Computed values

Crystal; Case; Theory; Remark; Result
a-GaZnO (Ga:Zn = 1:2); "Ga atom (bonded to 5 O; 3.96 Å from the defect) at an O vacancy (charge +2; the missing O was bonded to 4 Zn; nearest metals Zn at 2.2 Å, Zn at 2.6 Å, Zn at 2.8 Å, Ga at 3.1 Å and Zn at 3.3 Å)"; DFT (r2SCAN); "not checked against measurements; a learned potential made the glass; includes a lasting rearrangement of the glass; without the cell's charged background, about 0.2 eV higher per unit of positive charge; with the core hole its sign may differ"; "initial-state Ga 1s binding-energy shift (relative to its element's mean in the defect-free film) 0.10 eV; initial-state Ga 1s binding-energy shift (relative to the same atom without the defect) 0.33 eV"
activated complex of the gas-phase reaction in which SiHCl3 silylates IrCl(CO)3 to yield Ir(SiCl3)(CO)3 and HCl; singlet path, step 2 of 2; ωB97X-D3(BJ); -; "magnitude of the imaginary frequency 590 cm-1; Ir-H distance (additional bond between the two reactants) 1.84 Å; Ir-H Mayer bond order (additional bond between the two reactants) 0.29; total Hirshfeld charge on the first reactant's atoms 0.06 e"
hydroxylated (0001) surface of α-Al2O3 with a bridging OH density of 15.3 nm⁻²; reaction O-H* + Mn(EtCp)2 → O-Mn(EtCp)* + EtCpH (first ligand exchange), 1.37 nm² cell; HSE06-D3(BJ)//r2SCAN+rVV10; "r2SCAN+rVV10 missed its lab check on barriers; crowded by its periodic images"; "activation barrier (from the adsorbed state) 1.08 eV; reverse barrier (from the adsorbed products) 1.14 eV; overall barrier (largest rise from any state to a later one, desorption included) 1.08 eV"
the aqueous cleavage of the Si-O bond of Si(OH)3-OH by water (helped by NH4⁺); 3 further explicit waters, etchant at 1 mol/L, associative path; ωB97M-V/SMD//B3LYP-D4; this method missed its lab check; "Gibbs energy of the reactant complex relative to the separated reactants (25 °C) 17.6 kJ/mol; Gibbs energy of the intermediate relative to the separated reactants (adduct, 25 °C) 91.1 kJ/mol; Gibbs energy of the product complex relative to the separated reactants (25 °C) 20.0 kJ/mol"